| compound | case | method | remark | initial-state ΔBE(In 1s) vs. the In mean in the defect-free film [eV] | ΔE_B(In 1s, initial state) with respect to the same site in the defect-free cell [eV] |
|---|---|---|---|---|---|
| amorphous In-Ga-Zn oxide (In:Ga:Zn = 4:1:1) | In atom (with a share of the trapped electrons; neighbours O at 2.09, 2.18, 2.23 and 2.49 Å; nearest metal Zn at 3.06 Å; 1.69 Å from the defect) at an O vacancy (charge 0; the missing O was bonded to 3 In and 1 Zn; nearest metals In at 1.7 Å, In at 2.1 Å, Zn at 2.3 Å, In at 2.4 Å and Zn at 3.3 Å) | r2SCAN meta-GGA | not checked against measurements; a learned potential made the glass; it may ionize in a larger cell; with the core hole its sign may differ | 0.22 | 0.30 |